formula	symmetry	case	method	result
InW2O2F6	Cm, no. 8	-	r²SCAN+U	average partial charge on indium by Bader partitioning 0.96 e; average partial charge on tungsten by Bader partitioning 2.84 e; average partial charge on oxygen by Bader partitioning -1.13 e; average partial charge on fluorine by Bader partitioning -0.73 e
β-aluminium fluoride	-	substitutional Si impurity at the Al site (SiAl), defect on 8d at 0.25, 0.25, 0, under the growth conditions where it forms most easily	r²SCAN with HSE06 band edges	formation energy with the Fermi level at midgap -0.28 eV